* hafnia (Pca21), N_O, charge +2, spin 1/2, on the O site with 3 Hf at a mean 2.10 Å, about C1 symmetry, nucleus: Hf with 6 O at 2.05 to 2.20 Å and 1 N at 2.20 Å, 2.2 Å from the atom with the most spin: DD-PBE0 on HSE06 geometries (remark: the electron may be partly the host's own) net spin on the atom (in its Voronoi cell) -0.007 electrons
* diamond cubic silicon, Cu_Si, charge 0, spin 1/2, about Cs symmetry, nucleus: Si with 3 Si at 2.34 to 2.37 Å and 1 Cu at 2.37 Å, with the most spin, mean of 2 alike: DD-PBE0 on HSE06 geometries (remark: not the lowest state that a search found; not HSE06's ground state; may be spin-contaminated; sensitive to the k-mesh) net spin on the atom (in its Voronoi cell) 0.167 electrons
* zinc-blende Si0.5Ge0.5, Vac_Si-P_Si associate, an ordered alloy, charge 0, spin 1/2, about C1 symmetry, nucleus: Ge with 3 Si at 2.40 to 2.41 Å, with the most spin: PBEsol on HSE06 geometries (remark: the ground state is unsure) net spin on the atom (in its Voronoi cell) 0.271 electrons
* β-silicon nitride (P63/m), H_i-Mg_Si associate, charge 0, spin 1/2, about Cs symmetry, nucleus: Si with 4 N at 1.72 to 1.74 Å, 1.74 Å from the atom with the most spin: HSE06 net spin on the atom (in its Voronoi cell) 0.001 electrons, net s spin on the atom (in its PAW sphere) -0.003 electrons, net p spin on the atom (in its PAW sphere) -0.008 electrons, net d spin on the atom (in its PAW sphere) 0.006 electrons
* IGZO (P2/m), Vac_Zn-Hf_In associate, Ga and Zn ordered in rows, charge 0, spin 1/2, on the In site with 6 O at a mean 2.19 Å, about C1 symmetry, nucleus: Ga with 4 O at 1.84 to 1.88 Å, 2.42 Å from the atom with the most spin: HSE06 (remark: this charge is never the stable one) net spin on the atom (in its Voronoi cell) -0.005 electrons, net s spin on the atom (in its PAW sphere) -0.003 electrons, net p spin on the atom (in its PAW sphere) -0.005 electrons, net d spin on the atom (in its PAW sphere) 0.002 electrons
* zinc-blende gallium arsenide, H_i, charge 0, spin 1/2, about C3v symmetry, nucleus: Ga with 4 As at 2.43 to 2.46 Å, 6.8 Å from the atom with the most spin, mean of 3 alike: DD-PBE0 on HSE06 geometries (remark: this charge is never the stable one) net spin on the atom (in its Voronoi cell) 0.013 electrons
* anatase (titanium dioxide), Fe_Ti, charge -1, spin 5/2, about D2d symmetry, nucleus: Ti with 6 O at 1.87 to 1.99 Å, 3.75 Å from the atom with the most spin, mean of 4 alike: DD-PBE0 on HSE06 geometries net spin on the atom (in its Voronoi cell) 0.025 electrons
* Si2N2O (Cmc21), vacancy of N next to a vacancy of Si, charge +1, spin 1, about C1 symmetry, nucleus: Si with 1 O at 1.61 Å and 3 N at 1.70 to 1.95 Å, 6.61 Å from the atom with the most spin: r2SCAN on HSE06 geometries net spin on the atom (in its Voronoi cell) 0.011 electrons
* zinc-blende gallium phosphide, Vac_P, charge -2, spin 1/2, about C2 symmetry, nucleus: Ga with 3 P at 2.41 to 2.57 Å and 1 Ga at 2.84 Å, with the most spin, mean of 2 alike: DD-PBE0 on HSE06 geometries (remark: this charge is never the stable one) net spin on the atom (in its Voronoi cell) 0.151 electrons
* alpha-quartz silica (P3221), C_Si-C_Si associate, charge +1, spin 1/2, about C1 symmetry, nucleus: Si with 4 O at 1.61 Å, 4.11 Å from the atom with the most spin: HSE06 net spin on the atom (in its Voronoi cell) 0.001 electrons, net p spin on the atom (in its PAW sphere) 0.001 electrons
* 4H-silicon carbide (P63mc), Cu_Si, 4H polytype, charge +1, spin 1, on the hexagonal site of Si, about C1 symmetry, nucleus: C with 4 Si at 1.88 to 1.89 Å, 2.98 Å from the atom with the most spin: r2SCAN on HSE06 geometries net spin on the atom (in its Voronoi cell) 0.042 electrons
* zinc-blende InP (F-43m), vacancy of In next to a vacancy of P, charge -1, spin 1/2, about C3v symmetry, nucleus: In with 3 P at 2.53 to 2.54 Å, with the most spin, mean of 3 alike: DD-PBE0 on HSE06 geometries (remark: this charge is never the stable one) net spin on the atom (in its Voronoi cell) 0.197 electrons